A neutral phosphorus monovacancy (site 2 of 3) in Ga2In5P3Sb4 (Cm, No. 8) (42 atoms per supercell) was studied in r2SCAN meta-GGA, where its mean outward shift of the defect site's first shell of neighbours equals -0.025 Å and its largest shift of a host atom equals 0.855 Å.
Within DFT-LDA, the (001) surface plane of Ag3Au2 (Immm, No. 71) (t_film = 21.5 Å) is found to have a density of states within about 0.2 eV of the Fermi level of 0.266 states/eV per atom.
The (11-20) surface of Cd4SnS4Se (R3m) (5.8 Å film) was studied in HSE06 hybrid DFT (remark: doubtful: it includes the strain energy of another functional's geometry), where its surface energy equals 0.57 J/m2.
Within r2SCAN meta-GGA, strontium-site titanium in tetragonal HfO3Sr (1 in every 8 substituted) is found to have a substitution energy of 3.94 eV.